r2SCAN predicts that off-center S on Al's site in Al (Fm-3m) has a relaxation volume (216-site supercell) of 7.7 Å³, a distance from the defect atom to the nearest Al atom of 2.38 Å and a displacement of the S defect atom from the center of its site of 0.76 Å.
r2SCAN+rVV10 predicts that the reaction C4H12NSi* + H2O → C4H13NOSi + H* at a full inhibitor layer of bis(dimethylamino)dimethylsilane (bound by SiMe2(NMe2)2 + H* → SiC4H12N* + C2H7N; 3.1 per nm²) on amorphous Ta2O5 with 4.7 OH per 100 Å² of surface (1.27 nm² supercell) (remark: this method missed its lab check on layers' densities and losses; one patch of a glass that a learned potential made; the slab has a lower form) has a reaction energy (from the separated reactants to the adsorbed products) of -0.44 eV, a reaction energy (from the separated reactants to the separated products) of 0.56 eV and a desorption energy of the gaseous product of 1.00 eV.